Si2Sn [P4/nmm, tetragonal]
functional: SCAN+rVV10
near-Fermi-level density of states (DOS, window half-width ≈ 0.2 eV): 0.290 states/eV per atom

InGa2NAs2 [Cm, monoclinic]
functional: PET-OMat-S (machine-learned potential)
volume: 20.6 Å3/atom

magnesium tantalum oxide Mg2TaO3 [P-3m1, trigonal]
functional: hybrid DFT (HSE06)
volume: 9.7 Å3/atom

Y-Hf-Zn compound YHfZn4 [P4/mmm, tetragonal]
functional: PET-OMAD-S (machine-learned potential)
elastic stiffness c44: 59.19 GPa
isotropic Poisson ratio (VRH): 0.300
polycrystalline P-wave velocity: 4.036 km s⁻¹
transverse wave speed cT in a polycrystalline solid: 2.158 km s⁻¹
θD from elastic constants: 277.5 K

Na2LiWO3F3 [R3]
functional: DFT-PBEsol
electron band mass: 2.94 m_0

SrMgC4 [Cmmm]
functional: DFT-PBEsol
electron band mass: 0.49 m_0

B5Al2P4As3 [R3m]
functional: hybrid DFT (HSE06)
computed energy gap: 0.00 eV

LaAgGa2Al [I-4m2]
functional: PBEsol+U
near-Fermi-level density of states (DOS, window half-width ≈ 0.2 eV): 0.257 states/eV per atom